At the r2SCAN level, Ti5Fe4Ag (P4/mmm) shows a mean Ti Bader volume of 10.3 Å³, a mean Fe Bader volume of 16.7 Å³ and a mean Ag Bader volume of 21.6 Å³.
At the r2SCAN+rVV10 level, C17H15BrN2O2 (P-1) shows a Br-site V_zz of 74.5 ×10²¹ V/m², an asymmetry parameter η of the Br EFG tensor of 0.12, an unsigned quadrupole coupling constant (QCC) of Br of 556 MHz and a frequency of the uppermost Br NQR line of 279 MHz.
At the r2SCAN+rVV10 level, Ba1 Br6 In2 Sn1 (R3) shows a calculated direct gap E_g^dir of 2.54 eV and a calculated electronic band gap E_g with SOC included of 2.50 eV.
According to r2SCAN, Al2 C2 Ta1 Ti3 (P3m1) has a calculated electronic band gap E_g with SOC included of 0.00 eV.
According to r2SCAN, Fe1 Mn2 Zr3 (P4/mmm) has a nearest-neighbour bond length d(Zr–Fe) of 2.77 Å and a nearest-neighbour bond length d(Zr–Mn) of 2.92 Å.
At the r2SCAN shifted to the HSE06 gap level, Au1 Cl4 Li1 (C2/c) shows a n (λ = 589 nm, E nearly ⊥ ab) of 2.03, a real part of the refractive index for E ∥ b at 589 nm of 2.08 and a refractive index n at 3° from [100] (λ = 589 nm) of 2.17.
At the r2SCAN+rVV10 level, Bi2 Cu2 In1 O4 Te2 (I4/mmm) shows a mean Bi Bader volume of 20.5 Å³, a mean Cu Bader volume of 13.4 Å³, a mean In Bader volume of 11.8 Å³, a mean O Bader volume of 12.8 Å³ and a mean Te Bader volume of 31.7 Å³.
At the r2SCAN+rVV10 level, the 119Sn Mössbauer effect in Pu3 Rb3 Sn1 Te8 (R-3m) shows a Sn isomer shift δ (vs. CaSnO3 or SnO2) of 2.36 mm/s, a QS(Sn) of 0.20 mm/s, a Sn-site V_zz of -2.46 ×10²¹ V/m² and an asymmetry parameter η of the Sn EFG tensor of 0.00.
According to r2SCAN, Pd6InBi (P4/mmm) has a 450 nm reflectance of 65 %, a 550 nm reflectance of 66 %, a 633 nm reflectance of 66 % and a 650 nm reflectance of 65 %.
At the HSE06 level, F6 Lu1 Ni1 (C2/m) shows a calculated direct gap E_g^dir of 3.00 eV.
According to r2SCAN, LiCaP (Pnma) has a B_0 of 51 GPa.
At the r2SCAN+rVV10 level, Ge1 P4 Sr3 (Pnma) shows a CBM effective mass of 0.42 m0.
At the r2SCAN level, Mn3Pt4Al (I4/mmm) shows a V/N of 14.7 Å3/atom.
According to r2SCAN+rVV10, As1 Se3 Tl3 (R3m) has an electron effective mass m_n* (density of states) of 0.31 m0, a 300 K effective density of conduction-band states N_C of 4.4e+18 cm^-3, a spacing of the two lowest CBs of 0.95 eV, a m_h* of 0.63 m0, a DOS effective mass m*_DOS (holes) of 1.2 m0 and a VB effective density of states at 300 K of 3.2e+19 cm^-3.
According to r2SCAN, La1 O5 Pu1 (C2/c) has a m_e* along c of 2.0 m0, a m_e* along b of 3.7 m0 and an effective mass of electrons normal to the (100) plane of 18 m0.
At the r2SCAN level, Br1 Cd1 O4 Re1 (C2/m) shows a ⟨q_Bader⟩(Cd) of 1.33 e, a ⟨q_Bader⟩(Re) of 2.96 e, a ⟨q_Bader⟩(O) of -0.94 e and a ⟨q_Bader⟩(Br) of -0.53 e.